## orthorhombic TlAlVF$_{6}$ in #74
r2SCAN+U results
calculated band gap: 1.71 eV

## Sr4PSe2Cl in I4/mmm
r2SCAN+rVV10 shifted to the HSE06 gap results
calculated onset above band gap: 0.08 eV
onset of direct absorption at 10 per μm: 2.95 eV
direct absorption at 589 nm: 1.3 per μm
efficiency of an ideal solar cell 0.5 μm thick by direct absorption: 19.8 %

## monoclinic Y$_{2}$MgMnO$_{6}$ in #12
r2SCAN+U results
electron mass (at 14° from the normal to the bc plane): 5.3 m_e
electron mass (along b): 5.9 m_e
electron mass (at 14° from c): 6.6 m_e

## rhombohedral SrSnTe$_{2}$ in #166
HSE06 results
calculated least direct gap: 1.66 eV
calculated band gap with spin-orbit coupling: 1.48 eV
calculated least direct gap with spin-orbit coupling: 1.48 eV

## orthorhombic Sc$_{5}$TiRu$_{6}$ in #71
r²SCAN results
permittivity at 633 nm (ε1): 8.1
permittivity at 633 nm (ε2): 13

## Ti3ZnN in Pm-3m
r²SCAN results
formation energy: -0.98 eV/atom

## tetragonal Ba$_{2}$AgZn$_{3}$Al$_{4}$ in #115
r²SCAN results
volume: 22.8 Å³/atom

## orthorhombic Bi$_{3}$SnO$_{7}$ in #20
HSE06 results
calculated least direct gap: 0.74 eV

## C15H11ClLiN3O4 in P-1
r2SCAN+rVV10 results
electrons per atom (filled shells, H 1s): 0.7
band centre from the valence band top (filled shells, H 1s): -5.88 eV
electrons per atom (filled shells, Cl 3p): 1.4
band centre from the valence band top (filled shells, Cl 3p): -8.20 eV

## orthorhombic Mg$_{14}$FeAlO$_{16}$ in #47
r2SCAN+U shifted to the HSE06 gap results
refractive index at long wavelengths: 1.76
electronic permittivity: 3.11
refractive index at 589 nm: 1.79
birefringence at long wavelengths: 0.008
birefringence at 589 nm: 0.010
onset of direct absorption at 1 per μm: 4.25 eV

## Li4CuAuSb2 in P-4m2
r²SCAN results
nearest neighbours (Cu–Sb): 2.72 Å
nearest neighbours (Li–Sb): 2.72 Å
nearest neighbours (Li–Au): 2.78 Å
nearest neighbours (Li–Li): 2.78 Å

## monoclinic CaLaMnNbO$_{6}$ in #7
r2SCAN+U results
electrons per atom (filled shells, Nb 4d): 2.6
band centre from the valence band top (filled shells, Nb 4d): -4.80 eV
electrons per atom (filled shells, O 2p): 5.0
band centre from the valence band top (filled shells, O 2p): -3.28 eV